alpha-quartz silica in P3_221, no. 154, C replacing O adjacent to an O vacancy, net spin 0 μB at charge +2 and 1 μB at charge +1 | r2SCAN meta-GGA (remark: an unsure charge correction) | ΔQ in the one-dimensional configuration coordinate diagram (+2/+1): 2.44 amu^½ Å | largest shift in atomic position between the relaxed +2 and +1 charge states: 0.23 Å
polar o-HfO2 (Pca21) with 12.5% La on the cation sublattice, 3.12% compensating vacancies on the O sublattice and sequential dopant filling of neighboring cation planes normal to the a axis, stress-free, Hf28La4O62 cell | r2SCAN+rVV10 (remark: not checked against measurements) | a-axis length: 5.283 Å | lattice parameter b: 5.108 Å | c: 5.115 Å
bixbyite In2O3 in Ia-3, Zn on In's site next to Zn on In's site, charge -1, spin 1/2, on the In site with 6 O at a mean 2.18 Å and the In site with 6 O at a mean 2.19 Å, about C1 symmetry, nucleus: In with 6 O at 2.14 to 2.25 Å, 2.25 Å from the atom with the most spin | r2SCAN on HSE06 geometries (remark: this charge is never the stable one; the isotropic part lacks core polarization) | A_iso(¹¹⁵In): -136 MHz | anisotropic ¹¹⁵In hyperfine interaction constant b (A∥ = a + 2b): -2.78 MHz
clean Si(001)-(2×1) surface, band of the bend of SiH bonded to B, two Si and Sn (2 modes per cell) at the reacting site after the step BH3(g) → BH2* + H* (at the two atoms of one dimer (bare Si and bare Sn)), 2.4 nm² cell | r2SCAN+rVV10 (remark: not checked against measurements; the product may have lower forms) | out-of-plane IR intensity per cell: 0.9 km/mol
bare (110)-oriented rutile SnO2 surface, etch step PF3(g) → F (on 1 Sn) + PF2 (on 1 O and 1 Sn) (PF3 breaking its P-F bond), 1.29 nm² cell | r2SCAN+rVV10 (remark: not checked against measurements; sensitive to the slab's thickness) | Ea (from the adsorbed state): 0.33 eV | E(TS) − E(separated reactants): -0.45 eV | backward activation energy Ea,b: 1.61 eV | largest energy rise from any state to a later one on the reaction profile (overall barrier): 0.33 eV
bare anatase TiO2(101), C atom (bonded to 3 H and Al; C-Al 1.97 Å) of intact adsorbed AlMe2Cl, coverage 0.86 per nm² | PBEsol ΔSCF on r2SCAN+rVV10 geometries (remark: its lab check passed, but had no case like this) | BE(C 1s) relative to E_vac of the surface prior to adsorption (single-line experimental calibration): 288.37 eV
GeSe with an amorphous structure, reaction Ge-Se + NH3 → Ge-NH2 + H-Se of one molecule with one Ge-Se bond, at one 2.4 Å bond picked as typical, with the attacked Ge bonded to 2 Se and 2 Ge, and the leaving Se to 2 Ge at an angle of 96° to the bond | PBE0-D3(BJ) on r2SCAN+rVV10 geometries (remark: a learned potential made the glass) | computed band gap at Γ of the host cell before the molecule is added: 1.97 eV | computed reactant-state energy gap of the cell at the Gamma point (molecule alongside): 1.91 eV
gallium arsenide, Mo replacing Ga, net spin 1 μB at charge 0 and 0 μB at charge -1 | HSE06 hybrid DFT (remark: the spin is unsure) | (0/-) charge transition level above the VBM: 1.24 eV | (0/-) charge transition level below the CBM: 0.11 eV [lab value: GaAs (F-43m): defect level below the conduction band 0.806 eV (for Mo, acceptor, substitutional, Ga site uncertain, luminescence)]
bare CoSi2(111), ending in a Si-Co-Si trilayer, ordered monolayer of the carboxylic acid C11H5F17O2 (R-COOH → RCOO* + ½ H2, R = 1H,1H,2H,2H-perfluorodecyl), 3.28 molecules per nm², 2 per cell | r2SCAN+rVV10 on rev-vdW-DF2 geometries (remark: this kind of calculation missed its lab check; such changes were mostly too negative) | ΔWF upon coating: -0.55 eV
unsupported 8-cation-layer (011) slab cleaved from ferroelectric o-Hf0.5Zr0.5O2 (Pca21), polar axis c, Hf and Zr in alternate planes, at -1.5% biaxial strain, with 1 × (OH⁻ added on the positive face and H⁺ added on the negative face) per 36 Å² cell | one-shot HSE06 on r2SCAN+rVV10 orbitals and geometries (remark: not checked against measurements; the bare film is only metastable) | adsorption energy ΔE_ads of H2O on the bare slab, normalized per pair of surface charges added (negative if stabilizing): -2.893 eV
Cd-doped BaZrO3 perovskite (1 Cd replacing Ba per 8 f.u.), stress-free, space group Pm, pseudocubic axes a ≤ b ≤ c, single domain at 0 K and fixed strain | DFT (PBEsol) (remark: the same calculation in r2SCAN+rVV10 missed its lab check; the cell is polar, so this may be a frozen ferroelectric's response) | lowest eigenvalue of ε(0): 38.3 | second-largest eigenvalue of the total (electronic + ionic) dielectric tensor: 42.8 | largest eigenvalue of the static dielectric tensor: 43.9
amorphous oxide with a metal composition of In:Ga:Zn = 4:1:1, In atom (bonded to 6 O; 3.80 Å from the defect) at an O vacancy holding one H (charge +1; as H on metal; the missing O was bonded to 2 In, 1 Ga and 1 Zn; nearest metals Ga at 1.6 Å, Zn at 2.1 Å, In at 2.4 Å, In at 2.5 Å and Ga at 3.2 Å) | r2SCAN meta-GGA (remark: such values missed their lab check, which had only other elements; a learned potential made the glass) | ¹¹⁵In C_Q: 160 MHz | asymmetry ηQ of the quadrupole coupling tensor: 0.85